SiH3SiH2SiH2_ads → SiH2SiH2_ads + SiH3_ads on ScSi(010) (Sc/Si-term., c < a < b) | harmonic transition-state theory on RPBE//rev-vdW-DF2 | 300 °C reverse rate constant per site at unit coverages, log10(k/s⁻¹): 1.8
reaction SiH3CH3* → CH3* + SiH3* on Si-terminated PtSi(011) (axes b < a < c) precovered with 5.1 F per nm², supercell area of 1.58 nm² | harmonic transition-state theory on RPBE//rev-vdW-DF2 (remark: the surface itself rearranges; the layer rearranges into a higher form than its reference, and a lower one may exist) | 300 °C reverse rate constant per site at unit coverages, log10(k/s⁻¹): -5.9